Computed values

formula, symmetry, system, functional, remark, result
β-Ga2O3, C2/m, "vacancy of O, on the O site with 4 Ga neighbours at a mean 2.01 Å, net spin 0 μB at charge +2 and 1 μB at charge +1, in a metastable form at charge +1", DD-r²SCAN, "one charge is never the lowest (negative U); the host also self-traps holes; such barriers missed their lab check, and real ones can be far lower", "classical h⁺ capture barrier (CCD curve crossing, q_initial = +1) 2.17 eV"
4H-SiC, P63mc, "interstitial Ni, net spin 1 μB at charge +1 and 0 μB at charge 0", hybrid DFT (HSE06), "the carrier changes its orbital on the way; from an extrapolated curve; such barriers missed their lab check, and real ones can be far lower", "classical h⁺ capture barrier (CCD curve crossing, q_initial = 0) 0.07 eV"